| compound | case | functional | intrinsic atomic orbital charge on Pd [e] | intrinsic atomic orbital charge on the SO4 ligand [e] | intrinsic atomic orbital charge on the hydroxide ligand [e] | mean intrinsic atomic orbital charge per water ligand [e] | intrinsic atomic orbital charge on the most positive H [e] |
|---|---|---|---|---|---|---|---|
| aqueous-phase [Pd(SO₄)(OH)(H₂O)₂]− | square planar, singlet, ligand bound by 1 sulfuryl O; ligand, in any protonation state: sulfate | ωB97M-V/SMD//B3LYP-D4 with no outer waters | 0.97 | -1.61 | -0.60 | 0.12 | 0.445 |